DFT results

aqueous [MoOCl2(OH)(H2O)2], distorted octahedral, doublet
functional: ωB97M-V/SMD//B3LYP-D4 with no outer waters
lowest Wiberg bond order from Mo to Cl: 0.59
highest Wiberg bond order from Mo to Cl: 0.70
Wiberg bond order from Mo to oxo: 1.98
Wiberg bond order from Mo to hydroxide: 0.76
lowest Wiberg bond order from Mo to water: 0.18
highest Wiberg bond order from Mo to water: 0.30

bare W(100), one impact of a neutral 25 eV He atom, incident along the normal, on a line that passes 0.70 Å from W at the top and 1.57 Å from W 1.5 Å below the top, slab at 0 K
functional: r²SCAN molecular dynamics
remark: one trajectory, not a mean
kinetic energy of the atoms that stay (at the run's end, after 101 fs): 0.45 eV
gain in potential energy (at the run's end, after 101 fs): 0.87 eV
energy carried off by the damping that stands for the surrounding solid (at the run's end, after 101 fs): 0.04 eV

bare (110) face of molybdenum, reaction Mo(NtBu)2(NMe2)2 → C12H29MoN4* + H* (by C-H scission; Mo(NtBu)2(NMe2)2 = bis(tert-butylimido)bis(dimethylamido)molybdenum), 1.54 nm² surface unit cell, gas-phase pressure of 10 Pa
functional: transition-state theory on r²SCAN+rVV10
remark: this method missed its lab check on sticking probabilities; a lower path may exist; with estimated vibrations
Arrhenius activation energy of the reaction from the adsorbed state (250 °C): 0.77 eV
log10 of the prefactor of the reaction from the adsorbed state in s⁻¹ (250 °C): 13.8
log10 of the rate constant of the reaction from the adsorbed state in s⁻¹ (250 °C): 6.4
log10 of the reverse rate constant in s⁻¹ (250 °C): -3.5
log10 of the reaction probability per collision (250 °C): 0.0

TiN(111), with a full layer of O in the places of the next N, and H on one O in three, C atom (in C7H18NSi, which has no bond to the surface; bonded to 3 H and Si; C-Si 1.85 Å; one of 2 alike) of reacted trimethyl(pyrrolidino)silane (turned into C7H18NSi (with H from the slab, with no bond to the surface)), coverage 1.08 per nm²
functional: r²SCAN ΔSCF on r²SCAN+rVV10 geometries
remark: not checked against measurements; an idealized termination; other products may be lower
initial-state part of the C 1s shift (relative to C bonded to 3 H and Si in gaseous SiMe3(NC4H8), after adding the adsorbate-free surface's work function): 1.34 eV

transition state in the aqueous cleavage of the In-O bond of In(OH)2(H2O)-OIn(OH)2(H2O) (a cluster model of In2O3) by OH⁻, 3 further explicit waters, etchant at 1 mol/L, hydrolysis; at this point: In-O breaks
functional: ωB97M-V/SMD//B3LYP-D4
In-O Wiberg bond order (bond to the leaving group): 0.06
intrinsic atomic orbital charge on the central In: 1.57 e
intrinsic atomic orbital charge on the leaving O: -0.92 e

interfacial O interstitial in the coincidence cell of tetragonal MoSi2(110) on N-terminated WC-type TaN(0001), interfacial solute density of one atom per 0.71 nm², 4:9 surface cells in coincidence at 0.1°, TaN side strained by 2.8% and 2.5%
functional: DFT (r2SCAN)
remark: this method missed its lab check; an idealized interface, with no sites tried inside the TaN; the fracture surfaces are metastable; the host has moments that may be an artifact
Rice-Wang change in the work of separation per solute atom (negative if embrittling) (solute on the TaN fracture surface): -0.92 eV
change in the work of separation per area (solute on the TaN fracture surface): -0.21 J/m²

gaseous FeF(CO)2, name: dicarbonylfluoroiron
functional: ωB97M-V//ωB97X-D3(BJ)
remark: a ground state's spin is unsure
change in the cation's energy on relaxing from the neutral's geometry: -0.62 eV

intermediate of the gas-phase ligand exchange WH2Cp2 + AlH3 → WH3Cp + AlH2Cp, S = 0, new bonds formed and old bonds not yet broken
functional: PW6B95-D3(BJ)//ωB97X-D3(BJ)
remark: not checked against measurements; strong spin-orbit coupling is left out
enthalpy at 298 K relative to the separated reactants: -10.8 kJ/mol

NH3 adsorbate on hydroxylated α-phase Al2O3(0001) with surface densities of 5.1 nm⁻² terminal OH and 5.1 nm⁻² bridging OH, molecularly adsorbed at 0.73 per nm²
functional: HSE06-D3//r²SCAN+rVV10
remark: not checked against measurements; at best metastable, as a reacted form is lower in r2SCAN+rVV10; a bond of the surface opens
adsorption energy (negative if bound): -1.09 eV

baddeleyite (ZrO2), O_{i}-O_{i}, charge +2, C1 symmetry, local vibrational mode: the highest of 2, mainly a stretch of O-O
functional: HSE06 at r²SCAN's lattice
remark: its lab check passed, but had no case like this
harmonic wavenumber: 982 cm-1

a-TiO2 with an OH site density of 4.1 sites/nm², reaction O-H* + Hf(NMe2)4 → O-Hf(NMe2)3* + HNMe2 (Hf(NMe2)4 = tetrakis(dimethylamido)hafnium) at a full inhibitor layer of 3-hexyne (bound by hexyne + H* → C6H11*; 2.7 per nm²), less one molecule per cell,, A = 1.46 nm² per cell
functional: HSE06-D3(BJ)//r²SCAN+rVV10
remark: not checked against measurements; one patch of a glass that a learned potential made; the top may be a constrained point on the way into the layer
transition-state energy (relative to the separated reactants): -0.57 eV
shift of the transition-state energy by the inhibitor (inhibited less uninhibited surface, each at its best site): 1.76 eV

amorphous InGaZnO4, O atom (bonded to 2 Ga and 1 Zn; 2.82 Å from the defect) at interstitial H (charge -1; as a hydroxyl; nearest metals In at 2.4 Å, Zn at 2.5 Å, Ga at 2.6 Å, Zn at 2.9 Å and In at 3.0 Å)
functional: DFT (r2SCAN)
remark: such values missed their lab check; a learned potential made the glass; the structure isn't a minimum in HSE06; it may ionize in a larger cell; metals trap two of the electrons, and in HSE06 such forms are almost never as stable as charge +1
quadrupole coupling C_Q of ¹⁷O: 5.90 MHz
field-gradient asymmetry η: 0.46

zinc blende AlN with Ca on 12.5% of the cation sites and Ge on 12.5% of the cation sites, stress-free, one quasi-random Al36Ca6Ge6N48 cell
functional: r²SCAN+rVV10
volume per cation site: 22.42 Å³

one K atom dissolved in the fluorosilicate dielectric (SiOF) with 7% F, Fermi level at the middle of the band gap
functional: PBEsol on r²SCAN geometries
remark: not checked against measurements; the glass is a bond-switching model
most stable charge state: 1 e

copper interstitial in amorphous SiOCN with 11% hydrogen, q = +1, cell-to-cell mean
functional: RPA on r²SCAN's orbitals
remark: not checked against measurements; the glass is a bond-switching model; from 1 of 3 cells
change from r2SCAN in the barrier to migrate 10 Å from its lowest site: -0.02 eV

Be-doped polar orthorhombic HfO2 (Pca2₁) with Be on 9.38% of cation sites and charge-compensating vacancies on 4.69% of O sites, zero external stress, single Hf29Be3O61 SQS cell, lowest-lying free (unconstrained) switching path found, 32-f.u. cell
functional: DFT-PBEsol
remark: not checked against measurements; the polar phase is strongly distorted; a more distorted form of the stress-free polar phase is lower
switching barrier: 39.2 meV per formula unit

5-atom Ir cluster on α-cristobalite SiO2(101) with 4.9 Cl per 100 Å², most stable 3D or vertical isomer
functional: r²SCAN+rVV10
remark: may include a change of the surface itself
shortest Ir-Ir distance within the cluster: 2.38 Å
shortest distance to a surface O atom: 2.18 Å
net Bader charge on the cluster: 0.03 e
net Hirshfeld spin moment on the cluster: 2.8 μB
adhesion energy against the free cluster frozen in this shape (positive if bound): 2.92 eV

gas-phase reaction Cu(acac)(N2) → Cu(acac) + N2, acac: acetylacetonato
functional: a collision-limit estimate on CCSD(T)//PBE0-D3(BJ)
remark: not checked against measurements
log10 of an upper bound on the high-pressure rate constant in s⁻¹ (200 °C): 9.0
log10 of an upper bound on the high-pressure rate constant in s⁻¹ (300 °C): 10.4
log10 of an upper bound on the high-pressure rate constant in s⁻¹ (400 °C): 11.3

gas-phase reaction AlH2(tBu) → AlH + isobutane
functional: transition-state theory on PBE0-D3(BJ)
remark: not checked against measurements
log10 of the high-pressure rate constant in s⁻¹ (200 °C): -11.1
log10 of the high-pressure rate constant in s⁻¹ (300 °C): -6.9
log10 of the high-pressure rate constant in s⁻¹ (400 °C): -3.9

single interstitial Zn atom in a-AlN, charge state +2, EF at midgap, averaged over the lowest-energy site of each cell
functional: PBEsol on r²SCAN geometries
remark: not checked against measurements; a learned potential made the glass
solution energy (against bulk Zn): 1.23 eV
solution energy (against a free Zn atom): -0.35 eV

the reaction hfac* + H2O* → Hhfac* + OH* on Ir(111), Hhfac: hexafluoroacetylacetone (enol), hfac: hexafluoroacetylacetonate
functional: rev-vdW-DF2
O-H distance in the transition state (breaking bond): 1.79 Å
O-H distance in the transition state (forming bond): 1.02 Å
magnitude of the transition state's imaginary frequency (rigid slab): 54 cm-1
net Bader charge on the adsorbate in the transition state: -1.09 e
zero-point correction to the forward barrier: -0.01 eV

Al (space group Fm-3m), cleavage through a sheet of La on Al sites in the (111) plane, 3.63 La per nm² or 1 per 4 primitive cells of the plane, neutral cell, cut between atomic planes 2.30 Å apart
functional: r²SCAN+rVV10 on r²SCAN geometries
remark: the same calculation in r2SCAN missed its lab check; the guests by themselves already part the crystal
change in the relaxed work of separation per La atom (its segregation energy from the crystal to the new surface, negative if it embrittles): -1.57 eV
relative change in the relaxed work of separation (from the pure crystal's): -41.4 %

amorphous multicomponent oxide with In, Ga and Zn cations in a mole ratio of 1:1:4, O atom (bonded to 1 In, 1 Ga and 1 Zn at 1.87 to 2.15 Å), defect-free, melt-quenched sample 1
functional: DFT (r2SCAN)
remark: such values missed their lab check; a learned potential made the glass
quadrupole coupling C_Q of ¹⁷O: 5.23 MHz
field-gradient asymmetry η: 0.58

reaction Rh(C2H4)2(Cp)* → Rh(C2H4)(Cp)* + C2H4* on Rh(111) precovered with 5.7 NH per nm², in-plane cell area 1.57 nm²
functional: rev-vdW-DF2
remark: this method missed its lab check on clean surfaces' barriers
activation barrier from the adsorbed reactant: 1.62 eV
energy of the transition state relative to the gas-phase reactant: 0.76 eV